Simulation summary

- monoclinic Al1 Ga2 N2 Sb1 [Cm]: PBE ⟨dNN⟩ (N site, 4-fold coordination) 2.005 Å
- monoclinic Al1 As5 In6 N2 [Cm]: r2SCAN ⟨dNN⟩ (N site, 4-fold coordination) 2.252 Å
- monoclinic Al1 As3 In4 N2 [C2]: PBEsol ⟨dNN⟩ (N site, 4-fold coordination) 2.142 Å